Computed values

two-atom system of uncharged P and Mn in free space, lowest-energy state found, with respect to the isolated atoms by scalar-relativistic PBE0 (remark: not checked against measurements) → interaction energy (0.2 Å apart) 7225.5 eV, interaction energy (0.25 Å apart) 4626.1 eV, interaction energy (0.3 Å apart) 3035.2 eV, interaction energy (0.35 Å apart) 2055.5 eV, interaction energy (0.4 Å apart) 1444.2 eV, interaction energy (0.45 Å apart) 1044.7 eV
an isolated pair of neutral In and Sn atoms, lowest electronic state found, relative to the separate atoms by scalar-relativistic ωB97M-V (remark: not checked against measurements) → interaction energy (0.8 Å apart) 691.6 eV, interaction energy (0.9 Å apart) 440.6 eV, interaction energy (1 Å apart) 284.5 eV, interaction energy (1.1 Å apart) 183.0 eV, interaction energy (1.2 Å apart) 117.5 eV, interaction energy (1.3 Å apart) 75.65 eV
two-atom system of uncharged O and Ar in free space, lowest-energy state found, with respect to the isolated atoms by scalar-relativistic r2SCAN (remark: not checked against measurements) → interaction energy (0.1 Å apart) 10677.7 eV, interaction energy (0.125 Å apart) 7501.9 eV, interaction energy (0.15 Å apart) 5543.7 eV, interaction energy (0.2 Å apart) 3293.4 eV, interaction energy (0.25 Å apart) 2081.0 eV, interaction energy (0.3 Å apart) 1379.5 eV
two-atom system of uncharged Mn and Ag in free space, lowest-energy state found, with respect to the isolated atoms by scalar-relativistic ωB97M-V (remark: not checked against measurements) → interaction energy (1.2 Å apart) 55.77 eV, interaction energy (1.3 Å apart) 37.16 eV, interaction energy (1.4 Å apart) 24.77 eV, interaction energy (1.5 Å apart) 16.52 eV, interaction energy (1.6 Å apart) 10.61 eV, interaction energy (1.8 Å apart) 4.128 eV
two-atom system of uncharged Ge and Ir in free space, lowest-energy state found, with respect to the isolated atoms by scalar-relativistic CCSD(T) (remark: not checked against measurements) → interaction energy (0.9 Å apart) 304.1 eV
two-atom system of uncharged Kr and Sb in free space, lowest-energy state found, with respect to the isolated atoms by scalar-relativistic r2SCAN (remark: not checked against measurements) → interaction energy (2.2 Å apart) 3.527 eV, interaction energy (2.4 Å apart) 2.251 eV, interaction energy (2.6 Å apart) 1.556 eV, interaction energy (2.8 Å apart) 0.872 eV, interaction energy (3 Å apart) 0.479 eV, interaction energy (3.25 Å apart) 0.217 eV
two-atom system of uncharged F and Ga in free space, lowest-energy state found, with respect to the isolated atoms by scalar-relativistic MP2 (remark: not checked against measurements) → interaction energy (1 Å apart) 34.80 eV, interaction energy (1.1 Å apart) 17.03 eV, interaction energy (1.2 Å apart) 6.524 eV, interaction energy (1.3 Å apart) 0.419 eV, interaction energy (1.4 Å apart) -3.046 eV, interaction energy (1.5 Å apart) -4.937 eV
two-atom system of uncharged Sc and I in free space, lowest-energy state found, with respect to the isolated atoms by scalar-relativistic ωB97M-V (remark: not checked against measurements) → interaction energy (1.2 Å apart) 85.85 eV, interaction energy (1.3 Å apart) 59.04 eV, interaction energy (1.4 Å apart) 41.01 eV, interaction energy (1.5 Å apart) 28.11 eV, interaction energy (1.6 Å apart) 18.42 eV, interaction energy (1.8 Å apart) 6.757 eV
two-atom system of uncharged C and Hf in free space, lowest-energy state found, with respect to the isolated atoms by scalar-relativistic Hartree-Fock (remark: not checked against measurements; lacks spin-orbit coupling, which matters here) → interaction energy (0.8 Å apart) 122.9 eV, interaction energy (0.9 Å apart) 71.86 eV, interaction energy (1 Å apart) 41.98 eV, interaction energy (1.1 Å apart) 24.28 eV, interaction energy (1.2 Å apart) 13.81 eV, interaction energy (1.3 Å apart) 7.411 eV
two-atom system of uncharged As and Se in free space, lowest-energy state found, with respect to the isolated atoms by scalar-relativistic r2SCAN (remark: not checked against measurements) → interaction energy (0.25 Å apart) 11342.3 eV, interaction energy (0.3 Å apart) 7350.1 eV, interaction energy (0.35 Å apart) 4889.1 eV, interaction energy (0.4 Å apart) 3414.0 eV, interaction energy (0.45 Å apart) 2441.9 eV, interaction energy (0.5 Å apart) 1777.5 eV
two-atom system of uncharged As and Hg in free space, lowest-energy state found, with respect to the isolated atoms by scalar-relativistic Hartree-Fock (remark: not checked against measurements) → interaction energy (0.8 Å apart) 575.6 eV, interaction energy (0.9 Å apart) 357.8 eV, interaction energy (1 Å apart) 224.7 eV, interaction energy (1.1 Å apart) 141.7 eV, interaction energy (1.2 Å apart) 90.41 eV, interaction energy (1.3 Å apart) 58.59 eV
an isolated pair of neutral Co and Ge atoms, lowest electronic state found, relative to the separate atoms by scalar-relativistic LDA (remark: not checked against measurements) → interaction energy (0.6 Å apart) 736.4 eV, interaction energy (0.7 Å apart) 434.0 eV, interaction energy (0.8 Å apart) 258.8 eV, interaction energy (0.9 Å apart) 154.7 eV, interaction energy (1 Å apart) 92.33 eV, interaction energy (1.1 Å apart) 54.18 eV